[PET-OMat-S+D3(BJ) (machine-learned potential)] triclinic S1 Te1 (space group No. 1), (001)-plane biaxial strain: -1%: E(ε) − E(0) = 0.483 meV/atom, direction-averaged in-plane stress σ_ip (positive for tension) = -0.300 GPa
[DD-r²SCANH] cubic gold vanadium selenide Au3VSe4 (space group No. 215): theoretical band gap E_g = 1.34 eV
[PET-OMAD-S+D3(BJ) (machine-learned potential)] tetragonal ordered Ge0.125Si0.875C (space group No. 115): formation enthalpy = -0.23 eV per atom
[SCAN] Ir4Sb3AsSe4 (space group R3) (remark: doubtful: it includes the strain energy of another functional's geometry): formation enthalpy = -0.51 eV per atom
[LDA] rhombohedral indium vanadium oxide InVO2 (space group No. 166): electronic density of states near the Fermi level (within about 0.2 eV) = 0.886 states/eV per atom, mean Fermi velocity ⟨v_F⟩ = 1.880 10⁵ m/s, spin polarization near the Fermi level = 77.12 %, max. atomic spin moment m_s = 1.385 μB
[LDA] monoclinic Br1 Ge1 I2 In1 (space group No. 8): theoretical band gap E_g = 1.26 eV
[LDA] tetragonal Ca-Ti-Ir compound CaTiIr2 (space group No. 123) (remark: doubtful): mean Fermi velocity ⟨v_F⟩ = 6.092 10⁵ m/s
[MACE-MPA-0 (machine-learned potential)] monoclinic Ca2 In1 O6 Sb1 (space group No. 12): formation enthalpy = -2.32 eV per atom
[HSE06+D3(BJ)] trigonal Se5 Te1 Zr3 (space group No. 157): formation enthalpy = -1.45 eV per atom
[HSE06] rhombohedral zirconium oxide Zr3O (space group No. 167), at the lattice parameters of Zr3N: electronic density of states near the Fermi level (within about 0.2 eV) = 0.258 states/eV per atom
[PBEsol] Ca2SnS3 (space group Immm): volume per atom = 23.0 Å³/atom
[LC-ωPBE] clinosafflorite (cobalt diarsenide), uniaxial [010] strain of -1%: theoretical band gap E_g = 3.91 eV [experiment: unstrained CoAs2 (P21/c): band gap = 0.35 eV (thermal gap, approximate)]